{"formula": "4H-SiC", "case": "Cl-Ti pair (Cl_C–Ti_Si), 4H polytype, charge -1, spin 1, on the quasi-cubic site of C and the quasi-cubic site of Si, about Cs symmetry, nucleus: Si with 4 C at 1.82 to 1.94 Å, 2.69 Å from the atom with the most spin, mean of 2 alike", "xc": "HSE", "site spin magnetisation (Voronoi-cell integration) [electrons]": 0.041, "s-orbital spin population in the atom's PAW sphere [electrons]": 0.002, "integrated p spin density inside the atomic PAW sphere [electrons]": -0.001, "d-projected spin magnetization within the atom's PAW sphere [electrons]": 0.014}
{"formula": "o-HfO2", "sg": "Pca21", "case": "Y atom occupying a Hf lattice site (Y_Hf), charge 0, spin 1/2, about C1 symmetry, nucleus: Hf with 7 O at 2.03 to 2.25 Å, 2.25 Å from the atom with the most spin", "xc": "r2SCAN on HSE06 geometries", "remark": "a lower, rearranged state exists; the defect's images may have set the spin's place; the electron may be partly the host's own", "site spin magnetisation (Voronoi-cell integration) [electrons]": -0.005}